Simulation summary

Task: estimate the ωB97M-V/SMD//B3LYP-D4 result for F⁻-induced Si–N bond scission in Si(NHSiH3)(NH2)2-NH2 (a cluster representing silicon nitride) in water (3 extra explicit H2O, [etchant] = 1 M, associative pathway) (remark: this method missed its lab check; ωB97M-V's Si-N barriers are far below those from measured etch rates).
Answer: ΔE‡_elec(gas) contribution to ΔG‡ (25 °C) -49.9 kJ mol⁻¹, implicit solvation term in ΔG‡ (25 °C) 42.6 kJ mol⁻¹, zero-point component ΔE_ZPE of the Gibbs activation energy at 25 °C 15.5 kJ mol⁻¹, thermal contribution to the activation enthalpy (excluding zero-point energy) at 25 °C -6.1 kJ mol⁻¹ and −TΔS contribution to ΔG‡ at 25 °C 67.7 kJ mol⁻¹

Task: estimate the ωB97M-V/SMD//B3LYP-D4 result for the cleavage of the Si-N bond in Si(OH)3-NHSiH3 (Si3N4 cluster model) by aqueous HF in the presence of acetic acid (1 M pre-complexed etchant, +3 explicit H2O, associative route) (remark: this method missed its lab check; ωB97M-V's Si-N barriers are far below those from measured etch rates).
Answer: ΔE‡_elec(gas) contribution to ΔG‡ (25 °C) -42.3 kJ mol⁻¹, implicit solvation term in ΔG‡ (25 °C) 12.2 kJ mol⁻¹, zero-point component ΔE_ZPE of the Gibbs activation energy at 25 °C 11.2 kJ mol⁻¹, thermal contribution to the activation enthalpy (excluding zero-point energy) at 25 °C -0.5 kJ mol⁻¹ and −TΔS contribution to ΔG‡ at 25 °C 55.5 kJ mol⁻¹

Q: What does ωB97M-V/SMD//B3LYP-D4 give for the aqueous cleavage of the In-O bond of In(OH)F(H2O)-OIn(OH)2(H2O) (a cluster model of In2O3) by HF2⁻ (3 further explicit waters, etchant at 1 mol/L, a path on which the metal first binds the new group) (remark: this method missed its lab check; rough, as its top isn't a saddle; the metal has fewer neighbors than in many solids, so may react far more easily than its film; the metal may hold too few waters; ωB97M-V's barriers on metals are below measured ones; forms with a further bridge, which can be much lower, were left out)?
A: The ΔE‡_elec(gas) contribution to ΔG‡ (25 °C) is 35.5 kJ mol⁻¹, the implicit solvation term in ΔG‡ (25 °C) is 5.5 kJ mol⁻¹, the zero-point component ΔE_ZPE of the Gibbs activation energy at 25 °C is 1.3 kJ mol⁻¹, the thermal contribution to the activation enthalpy (excluding zero-point energy) at 25 °C is -2.0 kJ mol⁻¹ and the −TΔS contribution to ΔG‡ at 25 °C is 3.3 kJ mol⁻¹.

Task: estimate the ωB97M-V/SMD//B3LYP-D4 result for the oxidation of the Si–Si bond in the silicon cluster model SiH(SiH3)F-SiH3 by HO2⁻ in aqueous solution (3 more waters included explicitly, 1 mol dm⁻³ etchant, oxidation proceeds stepwise) (remark: this method missed its lab check; rough, as its top isn't a saddle).
Answer: ΔE‡_elec(gas) contribution to ΔG‡ (25 °C) 66.1 kJ mol⁻¹, implicit solvation term in ΔG‡ (25 °C) -21.6 kJ mol⁻¹, zero-point component ΔE_ZPE of the Gibbs activation energy at 25 °C -7.5 kJ mol⁻¹, thermal contribution to the activation enthalpy (excluding zero-point energy) at 25 °C 0.6 kJ mol⁻¹ and −TΔS contribution to ΔG‡ at 25 °C -1.7 kJ mol⁻¹

Task: estimate the ωB97M-V/SMD//B3LYP-D4 result for the aqueous cleavage of the Si-H bond of Si(GeH3)(OH)2-H (a cluster model of SiGe) by HF (3 further explicit waters, etchant at 1 mol/L, associative path) (remark: this method missed its lab check).
Answer: ΔE‡_elec(gas) contribution to ΔG‡ (25 °C) -12.7 kJ mol⁻¹, implicit solvation term in ΔG‡ (25 °C) 25.6 kJ mol⁻¹, zero-point component ΔE_ZPE of the Gibbs activation energy at 25 °C 4.1 kJ mol⁻¹, thermal contribution to the activation enthalpy (excluding zero-point energy) at 25 °C -1.9 kJ mol⁻¹ and −TΔS contribution to ΔG‡ at 25 °C 53.6 kJ mol⁻¹

Q: What does ωB97M-V/SMD//B3LYP-D4 give for Si-H bond cleavage in Si(OSiH3)3-H (cluster model of Si native oxide) by aqueous NH2O⁻ (3 extra explicit H2O, [etchant] = 1 M, associative pathway) (remark: this method missed its lab check)?
A: The ΔE‡_elec(gas) contribution to ΔG‡ (25 °C) is 72.3 kJ mol⁻¹, the implicit solvation term in ΔG‡ (25 °C) is -17.9 kJ mol⁻¹, the zero-point component ΔE_ZPE of the Gibbs activation energy at 25 °C is -6.6 kJ mol⁻¹, the thermal contribution to the activation enthalpy (excluding zero-point energy) at 25 °C is -5.0 kJ mol⁻¹ and the −TΔS contribution to ΔG‡ at 25 °C is 12.5 kJ mol⁻¹.

Q: What does ωB97M-V/SMD//B3LYP-D4 give for the aqueous-phase hydrolysis of the Al-Sb linkage by H3O⁺ in the Al(OH)2(H2O)-SbH2 cluster representing AlSb (3 additional explicit water molecules, 1 M etchant, hydrolysis) (remark: this method missed its lab check; the metal has fewer neighbors than in many solids, so may react far more easily than its film; the metal may hold too few waters; ωB97M-V's barriers on metals are below measured ones)?
A: The ΔE‡_elec(gas) contribution to ΔG‡ (25 °C) is 156.8 kJ mol⁻¹, the implicit solvation term in ΔG‡ (25 °C) is -125.4 kJ mol⁻¹, the zero-point component ΔE_ZPE of the Gibbs activation energy at 25 °C is -0.9 kJ mol⁻¹, the thermal contribution to the activation enthalpy (excluding zero-point energy) at 25 °C is -3.3 kJ mol⁻¹ and the −TΔS contribution to ΔG‡ at 25 °C is 7.6 kJ mol⁻¹.

Task: estimate the ωB97M-V/SMD//B3LYP-D4 result for the wet-chemical oxidation of the Ge-Ge bond in a Ge(GeH3)3-GeH3 cluster representing germanium by aqueous HO2⁻ (3 more waters included explicitly, 1 mol dm⁻³ etchant, oxidation proceeds stepwise) (remark: this method missed its lab check; ωB97M-V's barriers for Ge and SiGe are far above those from measured etch rates).
Answer: ΔE‡_elec(gas) contribution to ΔG‡ (25 °C) -36.5 kJ mol⁻¹, implicit solvation term in ΔG‡ (25 °C) 96.4 kJ mol⁻¹, zero-point component ΔE_ZPE of the Gibbs activation energy at 25 °C 2.3 kJ mol⁻¹, thermal contribution to the activation enthalpy (excluding zero-point energy) at 25 °C 3.3 kJ mol⁻¹ and −TΔS contribution to ΔG‡ at 25 °C 47.1 kJ mol⁻¹

Task: estimate the ωB97M-V/SMD//B3LYP-D4 result for hydrolytic Si–Ge cleavage facilitated by aqueous F⁻ in a SiH2(GeH3)-GeH3 cluster representing SiGe (explicit solvation by 3 extra waters, 1 molar etchant, direct channel, not via an adduct) (remark: this method missed its lab check; ωB97M-V's barriers for Ge and SiGe are far above those from measured etch rates).
Answer: ΔE‡_elec(gas) contribution to ΔG‡ (25 °C) -17.6 kJ mol⁻¹, implicit solvation term in ΔG‡ (25 °C) 67.3 kJ mol⁻¹, zero-point component ΔE_ZPE of the Gibbs activation energy at 25 °C -12.8 kJ mol⁻¹, thermal contribution to the activation enthalpy (excluding zero-point energy) at 25 °C -0.7 kJ mol⁻¹ and −TΔS contribution to ΔG‡ at 25 °C 52.8 kJ mol⁻¹

Q: What does ωB97M-V/SMD//B3LYP-D4 give for the aqueous oxidation of the Si-H bond of Si(OSiH3)(SiH3)2-H (a cluster model of silicon's native oxide) by HO2⁻ (3 more waters included explicitly, 1 mol dm⁻³ etchant, oxidation proceeds stepwise) (remark: this method missed its lab check; probably too high, as this functional overestimates saddles with a long O-O bond)?
A: The ΔE‡_elec(gas) contribution to ΔG‡ (25 °C) is 44.7 kJ mol⁻¹, the implicit solvation term in ΔG‡ (25 °C) is 18.9 kJ mol⁻¹, the zero-point component ΔE_ZPE of the Gibbs activation energy at 25 °C is -5.5 kJ mol⁻¹, the thermal contribution to the activation enthalpy (excluding zero-point energy) at 25 °C is -2.7 kJ mol⁻¹ and the −TΔS contribution to ΔG‡ at 25 °C is 6.1 kJ mol⁻¹.

Q: What does ωB97M-V/SMD//B3LYP-D4 give for aqueous Si–N bond cleavage in SiF3-NH2 (Si3N4 cluster model) by H2O with the assistance of H3PO4 (3 extra explicit H2O, [etchant] = 1 M, associative pathway) (remark: this method missed its lab check; ωB97M-V's Si-N barriers are far below those from measured etch rates)?
A: The ΔE‡_elec(gas) contribution to ΔG‡ (25 °C) is 42.2 kJ mol⁻¹, the implicit solvation term in ΔG‡ (25 °C) is 40.8 kJ mol⁻¹, the zero-point component ΔE_ZPE of the Gibbs activation energy at 25 °C is -11.4 kJ mol⁻¹, the thermal contribution to the activation enthalpy (excluding zero-point energy) at 25 °C is 2.3 kJ mol⁻¹ and the −TΔS contribution to ΔG‡ at 25 °C is -7.5 kJ mol⁻¹.

Q: What does ωB97M-V/SMD//B3LYP-D4 give for the aqueous cleavage of the Si-O bond of SiF3-OAs(OH)2 (a cluster model of arsenic-doped oxide) by water (model with 3 extra explicit waters, reacting associatively in pure water) (remark: this method missed its lab check)?
A: The ΔE‡_elec(gas) contribution to ΔG‡ (25 °C) is -44.6 kJ mol⁻¹, the implicit solvation term in ΔG‡ (25 °C) is 13.2 kJ mol⁻¹, the zero-point component ΔE_ZPE of the Gibbs activation energy at 25 °C is 9.8 kJ mol⁻¹, the thermal contribution to the activation enthalpy (excluding zero-point energy) at 25 °C is -2.6 kJ mol⁻¹ and the −TΔS contribution to ΔG‡ at 25 °C is 50.2 kJ mol⁻¹.

Task: estimate the ωB97M-V/SMD//B3LYP-D4 result for the aqueous oxidation of the Si-H bond of Si(SiH3)(PH2)(OH)-H (a cluster model of silicon with phosphorus) by HO2⁻ (3 more waters included explicitly, 1 mol dm⁻³ etchant, oxidation proceeds stepwise) (remark: this method missed its lab check; probably too high, as this functional overestimates saddles with a long O-O bond).
Answer: ΔE‡_elec(gas) contribution to ΔG‡ (25 °C) 54.1 kJ mol⁻¹, implicit solvation term in ΔG‡ (25 °C) 6.7 kJ mol⁻¹, zero-point component ΔE_ZPE of the Gibbs activation energy at 25 °C -6.9 kJ mol⁻¹, thermal contribution to the activation enthalpy (excluding zero-point energy) at 25 °C -1.4 kJ mol⁻¹ and −TΔS contribution to ΔG‡ at 25 °C 6.3 kJ mol⁻¹

Q: What does ωB97M-V/SMD//B3LYP-D4 give for the Si-O bond-breaking step in wet etching of Al silicate by aqueous HF plus H3O⁺ (cluster model Si(OH)3-OAl(OH)2(H2O)) (1 M pre-complexed etchant, +3 explicit H2O, associative route) (remark: this method missed its lab check; the metal has fewer neighbors than in many solids, so may react far more easily than its film; the metal may hold too few waters; forms with a further bridge, which can be much lower, were left out)?
A: The ΔE‡_elec(gas) contribution to ΔG‡ (25 °C) is 36.0 kJ mol⁻¹, the implicit solvation term in ΔG‡ (25 °C) is 26.4 kJ mol⁻¹, the zero-point component ΔE_ZPE of the Gibbs activation energy at 25 °C is -4.1 kJ mol⁻¹, the thermal contribution to the activation enthalpy (excluding zero-point energy) at 25 °C is -3.7 kJ mol⁻¹ and the −TΔS contribution to ΔG‡ at 25 °C is 7.0 kJ mol⁻¹.

Q: What does ωB97M-V/SMD//B3LYP-D4 give for the Ti–O scission reaction between H3PO4 and a water-solvated titanium silicate cluster (Ti(OH)3-OSi(OH)3) (1 M etchant, 3 more waters treated explicitly, bond from the metal to the incoming group forms first) (remark: this method missed its lab check; the metal has fewer neighbors than in many solids, so may react far more easily than its film; the metal may hold too few waters; ωB97M-V's barriers on metals are below measured ones; forms with a further bridge, which can be much lower, were left out)?
A: The ΔE‡_elec(gas) contribution to ΔG‡ (25 °C) is 35.5 kJ mol⁻¹, the implicit solvation term in ΔG‡ (25 °C) is 25.0 kJ mol⁻¹, the zero-point component ΔE_ZPE of the Gibbs activation energy at 25 °C is -10.7 kJ mol⁻¹, the thermal contribution to the activation enthalpy (excluding zero-point energy) at 25 °C is 0.0 kJ mol⁻¹ and the −TΔS contribution to ΔG‡ at 25 °C is -1.4 kJ mol⁻¹.

Task: estimate the ωB97M-V/SMD//B3LYP-D4 result for the Ge–H bond-breaking reaction between the HF2⁻ anion and the Ge model cluster GeH(GeH3)2-H with water as solvent (no further explicit waters, etchant at 1 mol/L, direct path with no adduct) (remark: this method missed its lab check; with so few waters the separated reactants lie too high, so the etchant seems too reactive; ωB97M-V's barriers for Ge and SiGe are far above those from measured etch rates).
Answer: ΔE‡_elec(gas) contribution to ΔG‡ (25 °C) 20.3 kJ mol⁻¹, implicit solvation term in ΔG‡ (25 °C) 73.1 kJ mol⁻¹, zero-point component ΔE_ZPE of the Gibbs activation energy at 25 °C -3.2 kJ mol⁻¹, thermal contribution to the activation enthalpy (excluding zero-point energy) at 25 °C 3.0 kJ mol⁻¹ and −TΔS contribution to ΔG‡ at 25 °C 32.1 kJ mol⁻¹